Relaxed structures from a DFT study of these cases:
- interstitial Br in TiAlN2 (I41/amd)
- a neutral Al vacancy in TiAlN2 (I41/amd); reconstructed, with one Ti atom moved from its own site to a site of Al
- Br trapped at a vacancy of Al in TiAlN2 (I41/amd)
- a neutral N vacancy in TiAlN2 (I41/amd)
- Br trapped at a vacancy of N in TiAlN2 (I41/amd)
- a neutral Ti vacancy in TiAlN2 (I41/amd); reconstructed, with one Al atom moved from its own site to a site of Ti
- Br trapped at a vacancy of Ti in TiAlN2 (I41/amd)
- Br migration by the interstitial mechanism in TiAlN2 (I41/amd); at rest Br takes a site of N and pushes that atom out

They can include metastable forms, forms that only their symmetry keeps from distorting, and reference structures, such as a clean host or a free molecule. Many lattices were held, and may come from another functional. Learned potentials proposed many of the starting structures, and made any amorphous part.

A supercell (32 Al, 1 Br, 64 N and 31 Ti atoms), relaxed in r2SCAN:
128
Lattice="-8.3154 -8.3154 0 8.3154 -8.3154 0 0 8.3154 8.3222" pbc="T T T"
Al 2.039 -14.581 0.007
Ti 0.004 -12.465 0.006
Al -2.084 -10.41 0.003
Al 2.086 -10.393 0.012
Ti -0.02 -8.315 0.033
Al -2.084 -6.22 0.003
Al 2.086 -6.237 0.012
Ti 0.004 -4.164 0.006
Al 2.039 -2.049 0.007
N 2.068 -12.485 0.098
N -2.082 -12.44 0.069
N -6.333 -8.315 0.083
N -2.084 -8.315 0.136
N 2.078 -8.315 0.09
Ti 4.171 -8.315 0.08
N -2.082 -4.19 0.069
N 2.068 -4.145 0.098
Br -1.167 0 1.643
N -2.084 -10.396 1.975
N 2.081 -10.41 1.983
N -6.228 -6.218 1.991
N -2.084 -6.233 1.975
N 2.082 -6.22 1.983
N 6.187 -5.983 1.989
N -2.129 -2.332 1.989
N 2.087 -2.096 1.991
Al -2.105 -12.41 2.082
Ti 0.007 -10.401 2.071
Al -6.154 -8.315 2.091
Al -2.081 -8.315 2.078
Al 2.078 -8.315 2.087
Ti 4.213 -6.263 2.067
Ti -4.175 -6.232 2.072
Ti 0.008 -6.228 2.071
Al -6.221 -4.154 2.087
Al -2.105 -4.22 2.082
Al 2.095 -4.16 2.087
Ti -4.102 -2.051 2.067
Ti 4.141 -2.082 2.072
N 0.019 -12.473 2.189
N -4.163 -8.315 2.175
N 0.009 -8.315 2.189
N 4.063 -8.315 2.16
N -4.192 -4.177 2.179
N 0.019 -4.157 2.189
N 4.124 -4.137 2.179
Ti -0.017 -2.119 2.153
Ti -0.017 2.12 2.153
N 0.376 0.001 2.636
N -2.084 -8.315 4.019
Al 0.019 -8.315 4.15
N 2.063 -8.315 4.059
Ti 6.247 -6.241 4.107
N -6.235 -4.152 4.076
N -2.079 -4.17 4.084
N 2.081 -4.162 4.076
N 6.236 -4.144 4.084
Ti -2.069 -2.074 4.106
Al -4.049 0 4.102
N 2.199 0.001 4.146
Ti -2.084 -6.24 4.167
Ti 2.089 -6.244 4.166
N 4.172 -6.24 4.25
Al -4.159 -4.158 4.154
Al 0.003 -4.169 4.175
Al 4.157 -4.156 4.154
Ti -6.227 -2.071 4.167
N -4.144 -2.075 4.25
Ti 2.08 -2.073 4.18
Ti 6.232 -2.074 4.167
N -2.054 0.001 4.232
Al 4.154 0.001 4.156
Ti 2.08 2.074 4.18
Al 0.003 4.17 4.175
N 0.004 -10.393 4.26
N -4.156 -6.223 4.262
N 0.004 -6.237 4.26
N 0 -2.114 4.313
N 4.16 -2.091 4.262
N 0 2.116 4.313
Al -0.088 0 4.373
Ti -2.131 -8.315 6.121
N 0.002 -8.315 6.126
N -4.159 -4.151 6.138
N 4.157 -4.164 6.138
N -4.15 0 6.131
N 4.152 0 6.147
Al -0.005 -6.215 6.227
Al 4.169 -6.228 6.234
Ti -2.089 -4.163 6.242
N 0 -4.176 6.157
Ti 6.226 -4.152 6.242
Al -4.146 -2.086 6.234
Al 4.152 -2.083 6.247
Ti -6.148 0 6.159
N 0.013 0 6.229
Ti 2.089 0 6.238
Al 4.152 2.084 6.247
N 0 4.177 6.157
Al -0.005 6.216 6.226
N -2.094 -6.223 6.314
N 2.093 -6.243 6.33
Ti 2.087 -4.168 6.252
Ti -6.228 -4.146 6.252
N -6.222 -2.071 6.33
N -2.083 -2.078 6.347
Al -0.004 -2.107 6.268
N 6.221 -2.091 6.314
Ti -2.11 0.001 6.334
N -2.083 2.079 6.347
Al -0.003 2.108 6.268
N 2.082 -2.084 6.356
N 2.082 2.085 6.356
Al 0.069 -8.315 8.013
N 6.121 0 8.11
N -0.014 -6.302 8.19
N -4.17 -2.072 8.218
N 0 -2.087 8.231
N 4.151 -2.09 8.223
N -4.17 2.073 8.218
N 0 2.088 8.231
N 4.151 2.091 8.223
N -0.015 6.303 8.189
Al -2.09 -6.205 8.309
Ti -4.173 -4.138 8.318
Ti -4.142 0.001 8.314
Ti -4.173 4.139 8.318
Al -2.091 6.205 8.308
